Q: What does DFT-r2SCAN give for the (001) surface of B19 WIr (Pmma)?
A: The surface formation energy is 2.69 J/m^2.

Task: estimate the DFT-r2SCAN result for the (001) surface of MoRh6Sn (P4/mmm, No. 123).
Answer: surface formation energy 1.85 J/m^2

Task: estimate the DFT-PBEsol result for the (310) surface of Zr4TiSiSb2 (I4/mcm, No. 140).
Answer: surface formation energy 1.77 J/m^2

Q: What does DFT-r2SCAN give for the (201) surface of HfTa2Si6 (C222, No. 21)?
A: The surface formation energy is 1.98 J/m^2.